r2SCAN-L predicts that Ti5GeSi2 (space group Fmmm) has an electronic density of states near the Fermi level (within about 0.4 eV) of 1.035 states/eV per atom.